Calculated properties

- low-density amorphous InGaZnO4 (4.75 g/cm³), O atom (bonded to 1 In and 3 Zn; 3.95 Å from the defect) at interstitial H (charge +1; as a hydroxyl; nearest metals In at 2.6 Å, In at 2.7 Å, Zn at 3.0 Å, Zn at 3.6 Å and Zn at 3.8 Å): HSE06 on r2SCAN geometries (remark: such values missed their lab check; a learned potential made the glass) ¹⁷O NMR quadrupolar coupling parameter C_Q -1.87 MHz